{"compound": "α-PbO2-type TiO2 with 1 Al for Ti and 1 V for Ti in 8 formula units", "system": "lowest arrangement found, stress-free", "method": "HSE06 on r2SCAN+rVV10 geometries", "remark": "the same calculation in r2SCAN+rVV10 missed its lab check; these methods wrongly put other TiO2 phases below rutile; the α-PbO2-type cell's phonons weren't tested", "energy with the rutile phase taken as zero [meV per formula unit]": -4.1}
{"compound": "gas-phase dissociation PCl2(NEt2) → PCl(NEt2) + Cl", "method": "B2GP-PLYP-D3(BJ)//ωB97X-D3(BJ)", "remark": "not checked against measurements", "bond strength (BDE, 0 K) [eV]": 3.44}
{"compound": "single gas-phase pair of neutral Ca and Te atoms", "system": "lowest electronic state found, classical scattering by the repulsive part of the potential, by centre-of-mass energy", "method": "scalar-relativistic ωB97M-V", "remark": "not checked against measurements", "diffusion cross section at 100 eV [Å²]": 4.97, "diffusion cross section at 300 eV [Å²]": 2.92, "diffusion cross section at 1000 eV [Å²]": 1.46, "diffusion cross section at 3000 eV [Å²]": 0.722}
{"compound": "one Mo atom on free-standing graphene with a four-atom hole (one C and its three neighbours)", "system": "where it lands", "method": "r2SCAN+rVV10", "Bader charge on the Mo atom [e]": 1.35, "distance of closest approach between Mo and C atoms [Å]": 2.10}